Within r²SCAN+D3(BJ)-ATM, the MoPd$_{4}$(10-11) surface in #166 (7.1-Å-thick slab) (remark: doubtful) is found to have a DOS within ~0.2 eV of E$_{F}$ of 1.409 states/eV per atom.
the LuSn$_{2}$(001) surface in #63 (6.4-Å-thick slab) was studied in HSE12, where its DOS within ~0.2 eV of E$_{F}$ equals 0.556 states/eV per atom.
the RhRu$_{3}$(100) surface in #44 (6.7-Å-thick slab) was studied in r²SCAN+SOC, where its DOS within ~0.2 eV of E$_{F}$ equals 1.231 states/eV per atom.
Cu$_{2}$MgMnS$_{4}$ in #121 was studied in r2SCAN meta-GGA, where its DOS within ~0.2 eV of E$_{F}$ equals 0.357 states/eV per atom, its spin polarization near the Fermi level equals 98.18 % and its maximum atom-resolved spin moment equals 3.755 Bohr magnetons.
the Li$_{2}$SiZn(0001) surface in #194 (12.2-Å-thick slab) was studied in r2SCAN meta-GGA, where its DOS within ~0.2 eV of E$_{F}$ equals 0.084 states/eV per atom.
Within r²SCAN+rVV10, the BaNi$_{3}$(11-20) surface in #166 (10.2-Å-thick slab) (remark: doubtful: the cells may be in different spin or electronic states, so their differences needn't come from the stated change) is found to have a DOS within ~0.2 eV of E$_{F}$ of 1.095 states/eV per atom.
the Bi$_{2}$HfP$_{2}$Ti$_{3}$(11-20) surface in #156 (9.2-Å-thick slab) was studied in r2SCAN meta-GGA, where its DOS within ~0.2 eV of E$_{F}$ equals 0.493 states/eV per atom.
the Nb$_{5}$V(010) surface in #12 (6.8-Å-thick slab) was studied in TM (remark: doubtful), where its DOS within ~0.2 eV of E$_{F}$ equals 1.300 states/eV per atom.
Within HSE06 hybrid DFT, a slab cut parallel to the (010) plane of Fe$_{5}$Ni (~15 Å slab cut parallel to {110} of the cubic parent structure, with Ru occupying the outermost Fe sites) (remark: doubtful: the result may owe much to the strain of another method's geometry) is found to have a DOS within ~0.2 eV of E$_{F}$ of 0.412 states/eV per atom, a spin polarization near the Fermi level of -31.85 % and a maximum atom-resolved spin moment of 3.111 Bohr magnetons.
Ga2Al in P4/mmm was studied in GGA-PBEsol, where its DOS within ~0.2 eV of E$_{F}$ equals 0.422 states/eV per atom and its average Fermi velocity equals 10.96 10⁵ m/s.
Within GGA-PBEsol, the Ga$_{4}$HfV$_{2}$(101) surface in #139 (16.0-Å-thick slab) is found to have a DOS within ~0.2 eV of E$_{F}$ of 0.602 states/eV per atom.
Within HSE12s, the AuHfPd$_{2}$(110) surface in #123 (7.3-Å-thick slab) is found to have a DOS within ~0.2 eV of E$_{F}$ of 0.376 states/eV per atom.
Within r²SCAN+SOC, the (100) surface of NbIr in Pmma (6.8 Å film) is found to have a DOS within ~0.2 eV of E$_{F}$ of 1.109 states/eV per atom.
the Cu$_{8}$Ge(100) surface in #139 (15.3-Å-thick slab) was studied in DFT-LDA, where its DOS within ~0.2 eV of E$_{F}$ equals 0.283 states/eV per atom.
The (11-20) surface of NbAu2Ag in R3m (5.8 Å film) was studied in HSE06 hybrid DFT, where its DOS within ~0.2 eV of E$_{F}$ equals 0.510 states/eV per atom.
Within HSEsol, TiPtGa in P63/mmc is found to have a DOS within ~0.2 eV of E$_{F}$ of 0.352 states/eV per atom.
the Au$_{5}$Sc(010) surface in #12 (6.1-Å-thick slab) was studied in MS1, where its DOS within ~0.2 eV of E$_{F}$ equals 0.442 states/eV per atom.
Within GGA-PBEsol, the Fe$_{2}$MnNiPt$_{2}$(110) surface in #123 (7.6-Å-thick slab) (remark: not the ground state) is found to have a DOS within ~0.2 eV of E$_{F}$ of 0.939 states/eV per atom, a spin polarization near the Fermi level of -44.53 % and a maximum atom-resolved spin moment of 4.030 Bohr magnetons.
Within mTASK, the AgAuZr$_{2}$(100) surface in #139 (8.5-Å-thick slab) (remark: doubtful) is found to have a DOS within ~0.2 eV of E$_{F}$ of 0.994 states/eV per atom.
Within BLYP, the CoIr$_{8}$Rh$_{2}$(001) surface in #12 (5.8-Å-thick slab) is found to have a DOS within ~0.2 eV of E$_{F}$ of 1.878 states/eV per atom, a spin polarization near the Fermi level of 14.48 % and a maximum atom-resolved spin moment of 1.226 Bohr magnetons.
the AsMo(11-20) surface in #187 (10.0-Å-thick slab) was studied in GGA-PBEsol, where its DOS within ~0.2 eV of E$_{F}$ equals 0.889 states/eV per atom.
the GeNiY$_{2}$(010) surface in #11 (6.1-Å-thick slab) was studied in r²SCAN+rVV10, where its DOS within ~0.2 eV of E$_{F}$ equals 0.532 states/eV per atom.
Within r2SCAN meta-GGA, the NbPt$_{8}$(001) surface in #139 (7.8-Å-thick slab) is found to have a DOS within ~0.2 eV of E$_{F}$ of 1.017 states/eV per atom.
Mg$_{4}$Zn$_{5}$Zr in #123 was studied in r²SCAN+D3(BJ) (remark: doubtful), where its DOS within ~0.2 eV of E$_{F}$ equals 0.302 states/eV per atom.
Ti4WRu3 in P4/mmm was studied in HSE06 hybrid DFT, where its DOS within ~0.2 eV of E$_{F}$ equals 0.369 states/eV per atom.
Within GGA-PBEsol, the C$_{8}$La(10-11) surface in #191 (6.3-Å-thick slab) is found to have a DOS within ~0.2 eV of E$_{F}$ of 0.169 states/eV per atom.
the Sb$_{4}$V$_{5}$(110) surface in #87 (13.8-Å-thick slab) was studied in optPBE-vdW, where its DOS within ~0.2 eV of E$_{F}$ equals 0.756 states/eV per atom.
the Ir$_{4}$Ru(100) surface in #87 (9.0-Å-thick slab) was studied in DFT-LDA, where its DOS within ~0.2 eV of E$_{F}$ equals 1.240 states/eV per atom.
Within r²SCAN+D3(BJ)-ATM, the (110) surface of RhSn4 in I41/acd (4.4 Å film) is found to have a DOS within ~0.2 eV of E$_{F}$ of 0.435 states/eV per atom.
the Ga$_{2}$Ni$_{2}$Sr(010) surface in #70 (7.8-Å-thick slab) was studied in DFT-LDA, where its DOS within ~0.2 eV of E$_{F}$ equals 0.582 states/eV per atom.
The (001) surface of MgTi4O8 in F-43m (4.2 Å film) was studied in HSE06 hybrid DFT, where its DOS within ~0.2 eV of E$_{F}$ equals 0.105 states/eV per atom.
Within r2SCAN meta-GGA, a (110) film of Ru3Ir2NiAl2 (about 8 Å thick (on the ordered crystal's own axes), with Ga for the outermost Al) is found to have a DOS within ~0.2 eV of E$_{F}$ of 0.987 states/eV per atom.